Computed values

formula & system & theory & remark & molecular adsorption energy, E(surface + molecule) − E(surface) − E(molecule) [eV] \\
\hline
amorphous SiO2 with 4.1 OH per nm² & MoO2Cl2 adsorbed on a full inhibitor layer of (dimethylamino)dimethyl(3,3,3-trifluoropropyl)silane (bound by SiMe2(C2H4CF3)(NMe2) + H* → SiC5H10F3* + C2H7N; 2.1 per nm²), 1.45 nm² cell & rev-vdW-DF2//r²SCAN+rVV10 & not checked against measurements; one patch of a glass that a learned potential made; the slab has a lower form & -0.44 \\
amorphous HfO2 with 6.7 OH per nm² & tetrakis(dimethylamido)hafnium adsorbed on a full inhibitor layer of butanoic acid (bound by nPrCOOH + OH* → C4H7O2* + H2O; 5.0 per nm²), 1.19 nm² cell & HSE06-D3(BJ)//r²SCAN+rVV10 & not checked against measurements; one patch of a glass that a learned potential made & -0.72 \\
W(110)-(2×1)-O (0.5 ML, threefold hollow sites) & bis(ethylcyclopentadienyl)ruthenium adsorbed on a full inhibitor layer of butanethiol (bound by BuSH → C4H9S* + ½ H2; 5.3 per nm²), 1.70 nm² supercell & rev-vdW-DF2//r²SCAN+rVV10 & not checked against measurements & -0.54 \\
TiN(111), with a full layer of O in the places of the next N, and H on one O in three, carrying the product of O-H* + RuCpEt(CO)2 → O-RuEt(CO)2* + CpH & H2 adsorbed, 0.93 nm² supercell & r²SCAN+rVV10 & not checked against measurements; the precursor's own reaction is doubtful & -0.11 \\
clean Cu(110) & MoCl5 adsorbed, 1.08 nm² supercell & optB88-vdW//r²SCAN+rVV10 & not checked against measurements & -3.86 \\
clean Ru(0001) & dimethylbis(methylcyclopentadienyl)hafnium adsorbed on a full inhibitor layer of (dimethylamino)trimethylsilane (bound by SiMe3(NMe2) → SiC5H14N* + ½ H2; 1.9 per nm²), 1.57 nm² supercell & optB88-vdW//r²SCAN+rVV10 & not checked against measurements & -0.92 \\
bare W-terminated (0001) surface of WC & RuO4 adsorbed, 0.88 nm² supercell & rev-vdW-DF2//r²SCAN+rVV10 & not checked against measurements; a bond of the adsorbed molecule is much longer than in the gas; a lower, reacted state exists & -7.18 \\
Mo(110)-(2×1)-O (0.5 ML, threefold hollow sites) & tetrakis(dimethylamido)hafnium adsorbed on a full inhibitor layer of butanethiol (bound by BuSH → C4H9S* + ½ H2; 5.0 per nm²), 1.82 nm² supercell & rev-vdW-DF2//r²SCAN+rVV10 & not checked against measurements & -0.60 \\